Computed values

β-Ga2O3 (112)-TB
functional: DFT (PBEsol)
remark: from thin grains and few k-points, so it can be tenths of an eV off; the two grains' band edges are offset, which narrows the gap
highest occupied level relative to the bulk valence band maximum: 0.25 eV
lowest unoccupied state energy referenced to the bulk conduction-band minimum: -0.11 eV

the (-103) twin boundary in monoclinic HfO2
functional: DFT (r2SCAN)
remark: from thin grains and few k-points, so it can be tenths of an eV off; the two grains' band edges are offset, which narrows the gap; a lower structure may exist; may depend on the cell's size
highest occupied level relative to the bulk valence band maximum: 0.17 eV
lowest unoccupied state energy referenced to the bulk conduction-band minimum: -0.14 eV

the (101)[010] symmetric tilt grain boundary in rutile TiO2
functional: DFT (r2SCAN)
remark: from thin grains and few k-points, so it can be tenths of an eV off; may depend on the cell's size; a lower structure may exist
highest occupied level relative to the bulk valence band maximum: -0.06 eV
lowest unoccupied state energy referenced to the bulk conduction-band minimum: 0.07 eV

Σ33 (225)[1-10] symmetric tilt grain boundary in rock-salt MgO
functional: DFT (r2SCAN)
remark: from thin grains and few k-points, so it can be tenths of an eV off; the two grains' band edges are offset, which narrows the gap
highest occupied level relative to the bulk valence band maximum: 0.55 eV
lowest unoccupied state energy referenced to the bulk conduction-band minimum: -1.68 eV

the Σ7 (321)[-111] symmetric tilt grain boundary in diamond-cubic Si
functional: DFT (r2SCAN)
remark: from thin grains and few k-points, so it can be tenths of an eV off
highest occupied level relative to the bulk valence band maximum: -0.03 eV
lowest unoccupied state energy referenced to the bulk conduction-band minimum: 0.26 eV

Σ59 (553)[1-10] symmetric tilt grain boundary in diamond-cubic C
functional: DFT (PBEsol)
remark: from thin grains and few k-points, so it can be tenths of an eV off
highest occupied level relative to the bulk valence band maximum: -0.23 eV
lowest unoccupied state energy referenced to the bulk conduction-band minimum: -0.17 eV

Σ17 (410)[001] symmetric tilt grain boundary in rutile SnO2
functional: DFT (r2SCAN)
remark: from thin grains and few k-points, so it can be tenths of an eV off; the two grains' band edges are offset, which narrows the gap; a lower structure may exist; may depend on the cell's size
highest occupied level relative to the bulk valence band maximum: 0.16 eV
lowest unoccupied state energy referenced to the bulk conduction-band minimum: 0.05 eV

the (-121) twin boundary in monoclinic ZrO2
functional: DFT (r2SCAN)
remark: from thin grains and few k-points, so it can be tenths of an eV off; the two grains' band edges are offset, which narrows the gap; a lower structure may exist
highest occupied level relative to the bulk valence band maximum: 0.02 eV
lowest unoccupied state energy referenced to the bulk conduction-band minimum: 0.13 eV

Σ5 (001) twist grain boundary in diamond-cubic Ge
functional: DFT (r2SCAN)
remark: from thin grains and few k-points, so it can be tenths of an eV off
highest occupied level relative to the bulk valence band maximum: -0.27 eV
lowest unoccupied state energy referenced to the bulk conduction-band minimum: -0.15 eV